Computed values

Hf2MoB6 (P6/mmm) was studied in r2SCAN meta-GGA, where its free-carrier plasma frequency equals 5.87 eV, its rms Fermi velocity ⟨v_F²⟩^(1/2) equals 6.64 ×10⁵ m/s, its bulk resistivity × electron mean free path equals 9.97 ×10⁻¹⁶ Ω m², its smallest principal plasma frequency equals 5.67 eV, its largest principal plasma frequency equals 5.96 eV and its ρλ product along the best axis equals 9.86 ×10⁻¹⁶ Ω m².

SrNi4C (P6/mmm) was studied in r2SCAN meta-GGA, where its free-carrier plasma frequency equals 1.93 eV, its rms Fermi velocity ⟨v_F²⟩^(1/2) equals 1.82 ×10⁵ m/s, its bulk resistivity × electron mean free path equals 28.4 ×10⁻¹⁶ Ω m², its smallest principal plasma frequency equals 1.82 eV, its largest principal plasma frequency equals 2.12 eV and its ρλ product along the best axis equals 22.6 ×10⁻¹⁶ Ω m².

MoNi₉Sn₂ (P4/mmm) was studied in r2SCAN meta-GGA, where its free-carrier plasma frequency equals 2.49 eV, its rms Fermi velocity ⟨v_F²⟩^(1/2) equals 1.88 ×10⁵ m/s, its bulk resistivity × electron mean free path equals 16.3 ×10⁻¹⁶ Ω m², its smallest principal plasma frequency equals 2.19 eV, its largest principal plasma frequency equals 2.62 eV and its ρλ product along the best axis equals 14.6 ×10⁻¹⁶ Ω m².

Y11Rh4In9 (Cmmm) was studied in r2SCAN meta-GGA, where its free-carrier plasma frequency equals 2.85 eV, its rms Fermi velocity ⟨v_F²⟩^(1/2) equals 3.85 ×10⁵ m/s, its bulk resistivity × electron mean free path equals 28.1 ×10⁻¹⁶ Ω m², its smallest principal plasma frequency equals 1.27 eV, its largest principal plasma frequency equals 4.41 eV and its ρλ product along the best axis equals 13.4 ×10⁻¹⁶ Ω m².

Within r2SCAN meta-GGA, KH2C10O8S4 (P-1) is found to have a free-carrier plasma frequency of 1.01 eV, an rms Fermi velocity ⟨v_F²⟩^(1/2) of 2.35 ×10⁵ m/s, a bulk resistivity × electron mean free path of 114 ×10⁻¹⁶ Ω m², a smallest principal plasma frequency of 0.02 eV, a largest principal plasma frequency of 1.74 eV and a ρλ product along the best axis of 38.1 ×10⁻¹⁶ Ω m².

Gd₂RuGa₆ (Fm3̄m) was studied in r2SCAN meta-GGA, where its free-carrier plasma frequency equals 3.21 eV, its rms Fermi velocity ⟨v_F²⟩^(1/2) equals 3.73 ×10⁵ m/s and its bulk resistivity × electron mean free path equals 19.9 ×10⁻¹⁶ Ω m².

Within r2SCAN meta-GGA, Ca₂Rh₄Ga₃Sn (P4̄m2) is found to have a free-carrier plasma frequency of 3.97 eV, an rms Fermi velocity ⟨v_F²⟩^(1/2) of 4.96 ×10⁵ m/s, a bulk resistivity × electron mean free path of 16.7 ×10⁻¹⁶ Ω m², a smallest principal plasma frequency of 3.13 eV, a largest principal plasma frequency of 4.33 eV and a ρλ product along the best axis of 14.2 ×10⁻¹⁶ Ω m².

Within r²SCAN+rVV10, CaLa₆Te₈ (Fm3̄m) is found to have a free-carrier plasma frequency of 3.50 eV, an rms Fermi velocity ⟨v_F²⟩^(1/2) of 6.88 ×10⁵ m/s and a bulk resistivity × electron mean free path of 28.3 ×10⁻¹⁶ Ω m².

Within r2SCAN meta-GGA, CaPdZn₄ (F4̄3m) is found to have a free-carrier plasma frequency of 1.63 eV, an rms Fermi velocity ⟨v_F²⟩^(1/2) of 5.40 ×10⁵ m/s and a bulk resistivity × electron mean free path of 107 ×10⁻¹⁶ Ω m².

IrAgZn2 (P4/mmm) was studied in r2SCAN meta-GGA, where its free-carrier plasma frequency equals 6.60 eV, its rms Fermi velocity ⟨v_F²⟩^(1/2) equals 9.71 ×10⁵ m/s, its bulk resistivity × electron mean free path equals 11.2 ×10⁻¹⁶ Ω m², its smallest principal plasma frequency equals 4.89 eV, its largest principal plasma frequency equals 7.31 eV and its ρλ product along the best axis equals 9.23 ×10⁻¹⁶ Ω m².

Within r2SCAN meta-GGA, CaLaPt₂Ga₂ (P3̄m1) is found to have a free-carrier plasma frequency of 4.83 eV, an rms Fermi velocity ⟨v_F²⟩^(1/2) of 5.63 ×10⁵ m/s, a bulk resistivity × electron mean free path of 13.0 ×10⁻¹⁶ Ω m², a smallest principal plasma frequency of 3.48 eV, a largest principal plasma frequency of 5.39 eV and a ρλ product along the best axis of 11.0 ×10⁻¹⁶ Ω m².

Within r2SCAN meta-GGA, Ti₂CuGa₃ (Fmmm) is found to have a free-carrier plasma frequency of 2.34 eV, an rms Fermi velocity ⟨v_F²⟩^(1/2) of 3.02 ×10⁵ m/s, a bulk resistivity × electron mean free path of 29.8 ×10⁻¹⁶ Ω m², a smallest principal plasma frequency of 1.77 eV, a largest principal plasma frequency of 3.13 eV and a ρλ product along the best axis of 17.7 ×10⁻¹⁶ Ω m².